Calculated properties

Calculations on arsenic on the tellurium site (site 1 of 4) in triclinic Cd10SSe5Te4 [#1] (1 in 8) with PBEsol+D3 (remark: doubtful: it includes the strain energy of another functional's geometry) yield a substitution energy E_sub of 1.1 eV.
With r2SCAN, we obtain for C substituting for N (site 2 of 5) in Zr3Ti5N8 [F222] (1 in 16) a lattice constant a of 6.223 angstrom, a unit-cell parameter b of 6.225 angstrom, a lattice constant c of 17.54 angstrom, an average distance from the dopant site to its 6 nearest neighbors of 2.157 angstrom and a relative change in volume per atom of 0.448 %.
Calculations on MgZn3Cd2S4Se2 [P1] with r2SCAN yield a Zn–neighbour distance averaged over the 4 closest atoms of 2.372 angstrom.
Calculations on the (1 1 0) orthorhombic Tl2S2Te surface [#36] (11.9 Å film) with HSE06 yield a VBM depth below vacuum of 4.9 eV.
With HSE06, we obtain for cadmium on the gold site (10-fold site) in tetragonal PdAu6 [#123] (1 in 24) a substitution energy E_sub of -0.9 eV.
With r²SCAN+D4, we obtain for the (1 0 0) monoclinic Cd3Zn2S5 surface [#5] (4.5 Å film) a calculated band gap of 2.4 eV.
Calculations on tetragonal LaUAs2 [#123] with PBEsol+D3(BJ) yield a magnetic moment per atom of 0.6 Bohr magnetons per atom.
Calculations on the (0 0 1) orthorhombic Cu3ZnAl2 surface [#74] (12.5 Å film) with r²SCAN+rVV10 yield a vacuum work function of 4.8 eV.
Calculations on orthorhombic HgZn3STe3 [#38] with Stillinger-Weber (force field) yield a mean atomic volume of 27 Å3/atom.
With HSE06, we obtain for monoclinic Cu2ZrSTe2 [#12] a calculated direct band gap of 1.102 eV.
Calculations on the (11-20) rhombohedral Cd4ZnS4Se surface [#160] (6.1 Å film) with HSE06 yield a VBM depth below vacuum of 6.4 eV.
Calculations on Sb substituting for Te (site 3 of 4) in Cd5ZnTe6 [R3] (1 in 12) with r2SCAN (remark: doubtful) yield a net spin magnetisation per cell of 0.482 μB and a highest spin magnetic moment among all atomic sites of 0.091 μB.